Simulation summary

compound  space group  system  theory  remark  result
amorphous indium gallium zinc oxide with an atomic ratio of In:Ga:Zn = 5:1:6  -  O atom (neighbours Zn at 1.95 Å (which has 4 O), Zn at 1.98 Å (4 O), Zn at 2.04 Å (5 O), In at 2.21 Å (4 O); 3.39 Å from the defect) at an O vacancy (charge +1; the missing O was bonded to 1 In, 1 Ga and 2 Zn; nearest metals Ga at 1.9 Å, In at 2.0 Å, Zn at 2.0 Å, Zn at 2.8 Å and Zn at 2.9 Å)  HSE06 on r²SCAN geometries  not checked against measurements; a learned potential made the glass; it may ionize in a larger cell; this form is never the stable one in HSE06  oxygen-17 isotropic hyperfine coupling (HFC) -42.6 MHz; ¹⁷O HFC tensor principal value of least magnitude -33.6 MHz; principal value of A(¹⁷O) with the second-largest magnitude -34.0 MHz; ¹⁷O HFC tensor principal value of greatest magnitude -60.3 MHz
amorphous SiBCN network in which 8% of the atoms are hydrogen (simulation cell Si28B24N54C8H10)  -  reaction B-C + H2 → B-H + H-C of one molecule with one B-C bond, at one 1.57 Å bond picked as typical, with the attacked B bonded to 2 N and 1 C, and the leaving C to 2 B and 2 Si at angles of 108°, 113° and 114° to the bond, in the product  r²SCAN+rVV10  the glass is a bond-switching model  q_Bader(attacked B) 2.11 e; q_Bader(leaving C) -2.16 e; Bader charge of the molecule-derived attacking H -0.63 e; q_Bader(transferred H) 0.03 e
gas-phase dissociation BCl3(PMe3) → BCl2(PMe3) + Cl  -  -  r²SCAN-D4//ωB97X-D3(BJ)  not checked against measurements  BDE(0 K) 4.49 eV
reaction Ru(Me-amd)2(CO)2(g) + 7/2 CH3OH(g) → Ru(s) + 11/2 CO(g) + 2 N2(g) + 8 CH4(g)  -  Me-amd: N,N'-dimethylacetamidinate  RPBE//rev-vdW-DF2  this method missed its lab check, putting depositions too far uphill  ΔE_elec of reaction -1.58 eV; reaction free energy at 200 °C with each gas at 1 bar -9.79 eV; reaction free energy at 300 °C with each gas at 1 bar -11.28 eV; reaction free energy at 400 °C with each gas at 1 bar -12.75 eV
second transition state in the aqueous cleavage of the Si-Si bond of Si(OH)2-Si on an edge of a ten-atom cage cut from silicon and capped with H, as on a (100) face (a cluster model of silicon) by F⁻  -  3 further explicit waters, etchant at 1 mol/L, associative path; at this point: Si-Si breaks  ωB97M-V/SMD//B3LYP-D4  -  bond order (Wiberg) of the Si–Si linkage to the departing fragment 0.32; IAO charge on the central Si atom 1.50 e; IAO charge on the leaving Si -0.36 e
unsupported (100) thin film of brookite-phase TiO2 with 6 cation layers  -  Miller indices referred to a 9.2 × 5.4 × 5.1 Å cell, under +2% biaxial strain, clean surfaces  r²SCAN+rVV10  not checked against measurements  CN_eff (cation layer 1 from the surface, two-face average) 4.3; CN_eff (cation layer 2 from the surface, two-face average) 5.9; CN_eff (cation layer 3 from the surface, two-face average) 5.8
Ru in place of one Ir atom 4.6 Å below the stepped Ir(211) surface  -  -  rev-vdW-DF2  -  Ru height above the topmost atoms of the clean surface -4.59 Å; displacement Δr of Ru from its nominal lattice site 0.01 Å; nearest Ru–Ir separation 2.70 Å; Bader charge of the ruthenium atom 0.31 e; maximal displacement magnitude among host atoms 0.02 Å
Ti_ad on free-standing monolayer PdS2 (pentagonal)  -  -  r²SCAN+rVV10 + spin-orbit coupling  such values missed their lab check  (0/1+) level relative to the valence band maximum -0.92 eV; (0/1+) level's depth below the conduction band minimum 2.33 eV; absolute (+1/0) transition level (vacuum level = 0) -6.66 eV; (1−/0) level relative to the valence band maximum 1.23 eV; (1−/0) level's depth below the conduction band minimum 0.19 eV; absolute (0/-1) transition level (vacuum level = 0) -4.52 eV
Ta5As4  I4/m, no. 87  after r2SCAN structural relaxation  PBEsol + Boltzmann transport with a constant mean free path  the same calculation in r2SCAN missed its lab check; so anisotropic that a polycrystal's value can lie far from the mean  apparent charge-carrier density from the modulus of the mean Hall constant at 295 K 1.29 ×10²² cm⁻³; μ_Hall/ℓ (T = 295 K, MFP ℓ in nm) 1.67 cm²/Vs
Al3Sc  Pm-3m  free-standing 1.18 nm thick (111) film, 5 atomic layers, with 3.5 Cl atoms/nm² adsorbed in an ordered layer on the top face, 300 K, current along [10-1]  RPBE on rescaled r²SCAN geometries  not checked against measurements  ballistic conductance normalised to width 4.29 G₀/nm; ballistic conductance per unit area 0.278 ×10¹⁵ S/m²; specific ballistic conductance (G/A) divided by its bulk value 0.496; conductivity normalised by its bulk value at the same constant τ 0.214; ballistic conductance relative to the clean film along the same crystal direction 0.813
gas-phase reaction S(OEt)2 → S(OEt) + OEt  -  -  CCSD(T)//PBE0-D3(BJ)  not checked against measurements  bond dissociation enthalpy at 298 K 269.5 kJ/mol
GaP (gallium phosphide)  -  Y on the Ga site, zero net charge  r²SCAN + T-matrix and Boltzmann transport  this method missed its lab check  number density of defects degrading the 300 K lattice thermal conductivity by 10% 6.4e+17 cm⁻³; number density of defects degrading the 300 K lattice thermal conductivity by 50% 2.2e+19 cm⁻³